Computed values

## ThCoPb [P-62m]
PBEsol results
cell volume per atom: 21.3 Å^3/atom

## monoclinic GeSn₃Si₂N₈ [C2], -0.75% biaxial strain in the (001) plane
PBEsol results
cell volume per atom: 12.2 Å^3/atom